[N12] Mo₆GaSi [Pm3̄]: electronic DOS in a window of about ±0.4 eV centered on the Fermi energy = 0.486 states/eV per atom
[r²SCAN] PtNi₂Cu₃Al₆ [Fmm2], iron dopant on an aluminum site (next to 6 Al, 2 Cu, 4 Ni and 2 Pt), 1-in-12 replacement: electronic DOS in a window of about ±0.4 eV centered on the Fermi energy = 0.306 states/eV per atom, spin polarization near the Fermi level = -17.82 %, total magnetization of the cell = 3.598 Bohr magnetons, max. atomic spin moment m_s = 3.130 Bohr magnetons
[revTPSS] Sn3Ge5 [P-43m]: electronic DOS in a window of about ±0.4 eV centered on the Fermi energy = 0.076 states/eV per atom
[LDA] CoSn8 [P31m], neutral Sn interstitial, 27-atom cell: electronic DOS in a window of about ±0.4 eV centered on the Fermi energy = 0.460 states/eV per atom
[HSE] V2ZnN [P63/mmc]: electronic DOS in a window of about ±0.4 eV centered on the Fermi energy = 0.464 states/eV per atom
[r2SCAN+D3(BJ)] YAuSi [P6₃mc], neutral yttrium vacancy, 24-atom host supercell: electronic DOS in a window of about ±0.4 eV centered on the Fermi energy = 0.390 states/eV per atom
[HSE] In₇As₂Sb₅ [C2/m], silicon dopant on an arsenic site, 1-in-6 replacement: electronic DOS in a window of about ±0.4 eV centered on the Fermi energy = 0.453 states/eV per atom
[AM05] BaPtGa [P2₁3]: electronic DOS in a window of about ±0.4 eV centered on the Fermi energy = 0.603 states/eV per atom
[r²SCAN] La₂PdAs [Cmcm], neutral palladium vacancy, 32-atom host supercell: electronic DOS in a window of about ±0.4 eV centered on the Fermi energy = 0.604 states/eV per atom
[GGA-PBEsol] Lu₂Sc₂HfN₄ [Cm]: electronic DOS in a window of about ±0.4 eV centered on the Fermi energy = 0.315 states/eV per atom, formation energy referenced to the I4/m phases of Sc₄HfN₄ and Lu₄HfN₄ = 15.94 meV per atom
[GGA-PBEsol] MnFe₃Al₂B₄ [Cm]: electronic DOS in a window of about ±0.4 eV centered on the Fermi energy = 0.518 states/eV per atom, spin polarization near the Fermi level = 4.44 %, max. atomic spin moment m_s = 1.191 Bohr magnetons, formation energy referenced to the Cmmm phases of Mn₂AlB₂ and Fe₂AlB₂ = 5.785 meV per atom
[r²SCAN] BaAgSn [P4/nmm]: electronic DOS in a window of about ±0.4 eV centered on the Fermi energy = 0.619 states/eV per atom